Relaxed structures from a DFT study of a neutral Sn atom on Si's site in clean Si(001)-2×1, with its top layer of Ge

They can include metastable forms and reference structures, such as a clean host or a free molecule. Learned potentials proposed many of the starting structures, and made any amorphous part.

A slab (Ge16H32Si207Sn), relaxed in r2SCAN+rVV10 with the first 64 atoms held:
256
Lattice="15.3748 0 0 0 15.3748 0 0 0 32.5" pbc="T T F"
H 1.133 1.922 6
H 2.711 1.922 6
H 4.977 1.922 6
H 6.554 1.922 6
H 8.82 1.922 6
H 10.398 1.922 6
H 12.664 1.922 6
H 14.242 1.922 6
H 1.133 5.766 6
H 2.711 5.766 6
H 4.977 5.766 6
H 6.554 5.766 6
H 8.82 5.766 6
H 10.398 5.766 6
H 12.664 5.766 6
H 14.242 5.766 6
H 1.133 9.609 6
H 2.711 9.609 6
H 4.977 9.609 6
H 6.554 9.609 6
H 8.82 9.609 6
H 10.398 9.609 6
H 12.664 9.609 6
H 14.242 9.609 6
H 1.133 13.453 6
H 2.711 13.453 6
H 4.977 13.453 6
H 6.554 13.453 6
H 8.82 13.453 6
H 10.398 13.453 6
H 12.664 13.453 6
H 14.242 13.453 6
Si 0 1.922 6.968
Si 3.844 1.922 6.968
Si 7.687 1.922 6.968
Si 11.531 1.922 6.968
Si 0 5.766 6.968
Si 3.844 5.766 6.968
Si 7.687 5.766 6.968
Si 11.531 5.766 6.968
Si 0 9.609 6.968
Si 3.844 9.609 6.968
Si 7.687 9.609 6.968
Si 11.531 9.609 6.968
Si 0 13.453 6.968
Si 3.844 13.453 6.968
Si 7.687 13.453 6.968
Si 11.531 13.453 6.968
Si 0 0 8.327
Si 3.844 0 8.327
Si 7.687 0 8.327
Si 11.531 0 8.327
Si 0 3.844 8.327
Si 3.844 3.844 8.327
Si 7.687 3.844 8.327
Si 11.531 3.844 8.327
Si 0 7.687 8.327
Si 3.844 7.687 8.327
Si 7.687 7.687 8.327
Si 11.531 7.687 8.327
Si 0 11.531 8.327
Si 3.844 11.531 8.327
Si 7.687 11.531 8.327
Si 11.531 11.531 8.327
Si 1.922 0 9.682
Si 5.766 0 9.687
Si 9.609 0 9.681
Si 13.453 0 9.687
Si 1.922 3.844 9.681
Si 5.766 3.844 9.687
Si 9.609 3.844 9.681
Si 13.453 3.844 9.687
Si 1.922 7.687 9.682
Si 5.766 7.687 9.687
Si 9.609 7.687 9.682
Si 13.453 7.687 9.687
Si 1.922 11.531 9.682
Si 5.766 11.531 9.687
Si 9.609 11.531 9.681
Si 13.452 11.531 9.687
Si 1.923 1.922 11.037
Si 5.766 1.922 11.047
Si 9.609 1.922 11.037
Si 13.453 1.922 11.048
Si 1.922 5.766 11.038
Si 5.766 5.765 11.048
Si 9.609 5.765 11.038
Si 13.452 5.765 11.048
Si 1.923 9.609 11.038
Si 5.766 9.609 11.047
Si 9.609 9.609 11.038
Si 13.453 9.609 11.048
Si 1.923 13.453 11.038
Si 5.766 13.453 11.048
Si 9.608 13.453 11.037
Si 13.451 13.453 11.047
Si 0.007 1.922 12.4
Si 3.839 1.923 12.401
Si 7.693 1.922 12.401
Si 11.524 1.923 12.401
Si 0.006 5.765 12.401
Si 3.838 5.765 12.402
Si 7.693 5.765 12.402
Si 11.524 5.766 12.402
Si 0.006 9.609 12.401
Si 3.839 9.61 12.401
Si 7.693 9.608 12.402
Si 11.524 9.61 12.402
Si 0.005 13.452 12.399
Si 3.839 13.453 12.403
Si 7.693 13.453 12.402
Si 11.523 13.453 12.401
Si 0.006 -0.001 13.757
Si 3.834 0.002 13.761
Si 7.693 0 13.761
Si 11.516 0.001 13.76
Si 0.012 3.843 13.76
Si 3.839 3.844 13.761
Si 7.7 3.843 13.761
Si 11.524 3.844 13.761
Si 0.006 7.687 13.76
Si 3.832 7.688 13.76
Si 7.693 7.687 13.761
Si 11.517 7.688 13.76
Si 0.012 11.532 13.758
Si 3.84 11.53 13.762
Si 7.7 11.53 13.761
Si 11.523 11.532 13.761
Si 5.764 0.001 15.103
Si 9.603 0.002 15.141
Si 13.448 0.002 15.095
Si 1.926 3.842 15.138
Si 5.771 3.843 15.102
Si 9.612 3.844 15.141
Si 13.456 3.845 15.099
Si 1.918 7.686 15.137
Si 5.761 7.687 15.102
Si 9.604 7.687 15.141
Si 13.448 7.689 15.098
Si 1.926 11.531 15.136
Si 5.772 11.53 15.103
Si 9.611 11.531 15.141
Si 13.456 11.533 15.097
Si 1.919 15.371 15.134
Si 13.448 1.922 16.449
Si 13.451 5.768 16.449
Si 13.448 9.612 16.448
Si 13.457 13.457 16.445
Si 1.918 1.917 16.5
Si 5.769 1.923 16.457
Si 9.607 1.923 16.51
Si 1.922 5.764 16.505
Si 5.766 5.765 16.453
Si 9.608 5.766 16.509
Si 1.918 9.609 16.501
Si 5.767 9.607 16.456
Si 9.607 9.608 16.509
Si 1.93 13.452 16.505
Si 5.769 13.453 16.453
Si 9.609 13.454 16.507
Si 3.867 1.908 17.83
Si 11.557 1.925 17.84
Si 15.343 1.921 17.832
Si 3.872 5.761 17.838
Si 7.657 5.765 17.842
Si 11.56 5.77 17.838
Si 15.345 5.766 17.834
Si 3.867 9.607 17.832
Si 7.66 9.605 17.848
Si 11.558 9.61 17.839
Si 15.342 9.612 17.832
Si 3.879 13.448 17.844
Si 7.66 13.454 17.843
Si 11.564 13.461 17.829
Si 15.354 13.454 17.829
Si 7.661 1.929 17.851
Si 7.666 0.002 19.204
Si 11.598 0.001 19.197
Si 15.356 -0.001 19.19
Si 3.857 3.827 19.184
Si 11.551 3.85 19.197
Si 15.301 3.842 19.19
Si 7.624 3.854 19.215
Si 3.899 7.688 19.191
Si 7.661 7.681 19.209
Si 11.591 7.689 19.202
Si 15.339 7.69 19.189
Si 3.877 11.522 19.2
Si 7.625 11.531 19.202
Si 11.565 11.542 19.185
Si 15.318 11.535 19.188
Si 3.917 15.37 19.204
Si 9.637 0.014 20.47
Si 1.888 3.834 20.454
Si 9.592 3.878 20.482
Si 1.932 7.688 20.454
Si 9.633 7.697 20.48
Si 1.903 11.526 20.461
Si 9.599 11.549 20.452
Si 1.95 15.371 20.462
Si 5.719 3.819 20.637
Si 13.423 3.848 20.642
Si 5.776 7.692 20.64
Si 13.474 7.687 20.647
Si 13.437 11.541 20.629
Si 13.487 15.373 20.635
Si 5.746 11.515 20.655
Si 5.8 15.372 20.658
Si 1.926 1.918 21.804
Si 9.622 1.945 21.799
Si 1.861 5.761 21.782
Si 9.647 5.794 21.841
Si 1.929 9.604 21.802
Si 9.629 9.635 21.791
Si 1.927 13.448 21.801
Si 9.614 13.462 21.811
Si 13.464 1.92 22.019
Si 5.616 5.755 21.984
Si 13.44 5.765 22.046
Si 13.468 9.624 22.017
Si 5.77 13.439 22.042
Si 13.461 13.454 22.031
Si 5.779 1.917 22.061
Si 5.782 9.593 22.059
Si 3.769 1.788 23.314
Si 11.473 1.806 23.283
Si 0.077 2.045 23.3
Si 7.804 1.97 23.314
Si 0.052 5.632 23.304
Si 3.674 5.892 23.283
Si 11.47 5.906 23.343
Si 3.77 9.468 23.311
Si 11.481 9.51 23.286
Si 0.08 9.74 23.297
Si 7.811 9.718 23.296
Si 0.083 13.321 23.3
Si 7.761 13.259 23.316
Si 3.769 13.572 23.306
Si 11.467 13.59 23.305
Sn 7.638 5.527 23.559
Ge 2.872 3.828 24.115
Ge 0.92 7.684 24.113
Ge 2.908 11.521 24.116
Ge 10.602 11.546 24.119
Ge 8.653 15.287 24.084
Ge 0.939 15.371 24.114
Ge 10.634 3.831 24.163
Ge 8.725 7.755 24.251
Ge 11.021 0.012 24.905
Ge 0.499 3.837 24.916
Ge 3.296 7.675 24.918
Ge 11.126 7.744 24.935
Ge 0.528 11.528 24.913
Ge 8.224 11.495 24.933
Ge 3.317 15.365 24.917
Ge 8.335 3.528 25.153

A slab (Ge16H32Si207Sn), relaxed in r2SCAN+rVV10 with the first 64 atoms held:
256
Lattice="15.3748 0 0 0 15.3748 0 0 0 32.5" pbc="T T F"
H 1.133 1.922 6
H 2.711 1.922 6
H 4.977 1.922 6
H 6.554 1.922 6
H 8.82 1.922 6
H 10.398 1.922 6
H 12.664 1.922 6
H 14.242 1.922 6
H 1.133 5.766 6
H 2.711 5.766 6
H 4.977 5.766 6
H 6.554 5.766 6
H 8.82 5.766 6
H 10.398 5.766 6
H 12.664 5.766 6
H 14.242 5.766 6
H 1.133 9.609 6
H 2.711 9.609 6
H 4.977 9.609 6
H 6.554 9.609 6
H 8.82 9.609 6
H 10.398 9.609 6
H 12.664 9.609 6
H 14.242 9.609 6
H 1.133 13.453 6
H 2.711 13.453 6
H 4.977 13.453 6
H 6.554 13.453 6
H 8.82 13.453 6
H 10.398 13.453 6
H 12.664 13.453 6
H 14.242 13.453 6
Si 0 1.922 6.968
Si 3.844 1.922 6.968
Si 7.687 1.922 6.968
Si 11.531 1.922 6.968
Si 0 5.766 6.968
Si 3.844 5.766 6.968
Si 7.687 5.766 6.968
Si 11.531 5.766 6.968
Si 0 9.609 6.968
Si 3.844 9.609 6.968
Si 7.687 9.609 6.968
Si 11.531 9.609 6.968
Si 0 13.453 6.968
Si 3.844 13.453 6.968
Si 7.687 13.453 6.968
Si 11.531 13.453 6.968
Si 0 0 8.327
Si 3.844 0 8.327
Si 7.687 0 8.327
Si 11.531 0 8.327
Si 0 3.844 8.327
Si 3.844 3.844 8.327
Si 7.687 3.844 8.327
Si 11.531 3.844 8.327
Si 0 7.687 8.327
Si 3.844 7.687 8.327
Si 7.687 7.687 8.327
Si 11.531 7.687 8.327
Si 0 11.531 8.327
Si 3.844 11.531 8.327
Si 7.687 11.531 8.327
Si 11.531 11.531 8.327
Si 1.922 0 9.682
Si 5.766 0 9.687
Si 9.609 0 9.681
Si 13.453 0 9.687
Si 1.922 3.844 9.682
Si 5.766 3.844 9.687
Si 9.609 3.844 9.682
Si 13.453 3.844 9.688
Si 1.922 7.687 9.681
Si 5.766 7.687 9.687
Si 9.609 7.687 9.681
Si 13.453 7.687 9.687
Si 1.922 11.531 9.681
Si 5.766 11.531 9.687
Si 9.609 11.531 9.681
Si 13.453 11.531 9.687
Si 1.922 1.922 11.038
Si 5.766 1.922 11.047
Si 9.609 1.922 11.038
Si 13.453 1.922 11.049
Si 1.922 5.766 11.038
Si 5.766 5.766 11.048
Si 9.609 5.766 11.038
Si 13.453 5.766 11.048
Si 1.922 9.609 11.037
Si 5.766 9.609 11.047
Si 9.609 9.609 11.037
Si 13.453 9.609 11.048
Si 1.922 13.453 11.038
Si 5.766 13.453 11.048
Si 9.608 13.453 11.037
Si 13.451 13.453 11.047
Si 0.007 1.922 12.402
Si 3.839 1.922 12.401
Si 7.693 1.921 12.401
Si 11.525 1.923 12.402
Si 0.006 5.766 12.402
Si 3.838 5.766 12.401
Si 7.693 5.766 12.402
Si 11.524 5.766 12.402
Si 0.007 9.609 12.401
Si 3.838 9.609 12.401
Si 7.693 9.608 12.401
Si 11.525 9.61 12.401
Si 0.005 13.452 12.399
Si 3.839 13.453 12.402
Si 7.693 13.452 12.401
Si 11.523 13.453 12.401
Si 3.834 0.001 13.76
Si 7.694 0 13.761
Si 11.517 0 13.76
Si 0.012 3.844 13.761
Si 3.838 3.844 13.76
Si 7.701 3.844 13.76
Si 11.525 3.845 13.762
Si 0.007 7.688 13.761
Si 3.832 7.688 13.76
Si 7.694 7.687 13.761
Si 11.518 7.688 13.761
Si 0.011 11.531 13.758
Si 3.837 11.53 13.76
Si 7.699 11.53 13.76
Si 11.522 11.532 13.76
Si 0.008 15.373 13.759
Si 5.764 0 15.103
Si 9.605 0.001 15.14
Si 13.45 0 15.096
Si 1.927 3.844 15.138
Si 5.771 3.844 15.099
Si 9.613 3.845 15.14
Si 13.457 3.845 15.101
Si 1.92 7.688 15.139
Si 5.762 7.687 15.101
Si 9.605 7.688 15.141
Si 13.448 7.689 15.099
Si 1.924 11.532 15.137
Si 5.769 11.529 15.099
Si 9.61 11.53 15.14
Si 13.455 11.53 15.098
Si 1.921 15.372 15.136
Si 13.452 1.92 16.448
Si 13.458 13.453 16.446
Si 1.919 1.919 16.501
Si 5.77 1.924 16.453
Si 9.611 1.923 16.508
Si 1.922 5.766 16.507
Si 5.768 5.765 16.452
Si 9.612 5.767 16.509
Si 13.453 5.769 16.451
Si 1.915 9.611 16.503
Si 5.765 9.609 16.453
Si 9.605 9.609 16.51
Si 13.445 9.61 16.451
Si 5.768 13.45 16.451
Si 1.93 13.452 16.507
Si 9.609 13.452 16.506
Si 3.87 1.913 17.829
Si 7.663 1.928 17.844
Si 11.562 1.924 17.838
Si 15.345 1.922 17.834
Si 3.874 5.766 17.838
Si 7.66 5.767 17.84
Si 11.561 5.77 17.84
Si 15.346 5.765 17.837
Si 3.866 9.616 17.832
Si 7.655 9.608 17.845
Si 11.553 9.606 17.844
Si 15.339 9.609 17.835
Si 3.881 13.448 17.844
Si 7.658 13.449 17.84
Si 11.564 13.455 17.829
Si 15.353 13.455 17.832
Si 15.353 0 19.193
Si 3.859 3.833 19.186
Si 11.562 3.848 19.195
Si 15.301 3.842 19.193
Si 7.638 3.851 19.207
Si 3.891 7.697 19.187
Si 7.659 7.685 19.204
Si 11.58 7.686 19.21
Si 15.329 7.688 19.195
Si 3.882 11.526 19.208
Si 7.628 11.529 19.207
Si 11.563 11.537 19.191
Si 15.32 11.533 19.189
Si 3.915 15.373 19.199
Si 7.666 15.373 19.193
Si 11.604 15.373 19.19
Si 9.638 -0.002 20.452
Si 1.889 3.836 20.456
Si 9.601 3.863 20.479
Si 1.926 7.689 20.453
Si 9.618 7.679 20.489
Si 1.905 11.527 20.464
Si 9.597 11.537 20.464
Si 1.95 15.371 20.461
Si 13.485 0.004 20.641
Si 5.735 3.829 20.625
Si 5.772 7.708 20.631
Si 13.44 11.537 20.63
Si 5.8 15.371 20.646
Si 13.429 3.847 20.651
Si 13.464 7.676 20.658
Si 5.755 11.521 20.667
Si 1.931 1.917 21.803
Si 9.71 1.922 21.778
Si 1.853 5.764 21.783
Si 9.683 5.768 21.842
Si 1.93 9.604 21.803
Si 9.637 9.62 21.806
Si 1.931 13.45 21.803
Si 9.626 13.459 21.809
Si 5.764 1.925 22.038
Si 13.45 1.918 22.035
Si 5.592 5.766 21.962
Si 13.471 9.621 22.018
Si 5.776 13.455 22.05
Si 13.468 13.453 22.025
Si 13.409 5.76 22.065
Si 5.787 9.597 22.073
Si 7.816 1.868 23.245
Si 3.769 1.791 23.319
Si 11.474 1.901 23.329
Si 0.076 2.046 23.293
Si 0.037 5.63 23.3
Si 3.666 5.9 23.283
Si 3.769 9.472 23.314
Si 11.494 9.497 23.303
Si 0.083 9.737 23.299
Si 7.815 9.774 23.322
Si 0.086 13.322 23.301
Si 7.776 13.301 23.319
Si 3.772 13.58 23.31
Si 11.48 13.582 23.302
Si 11.44 5.767 23.385
Sn 7.607 5.753 23.551
Ge 0.937 0.001 24.115
Ge 2.872 3.834 24.115
Ge 0.913 7.677 24.114
Ge 2.909 11.527 24.117
Ge 10.618 11.54 24.122
Ge 8.772 15.276 24.115
Ge 8.949 3.674 24.293
Ge 8.851 7.878 24.283
Ge 11.125 0.032 24.894
Ge 0.497 3.836 24.91
Ge 11.318 3.799 24.886
Ge 3.292 7.679 24.922
Ge 11.227 7.687 24.927
Ge 0.53 11.529 24.914
Ge 8.237 11.548 24.937
Ge 3.315 15.369 24.922
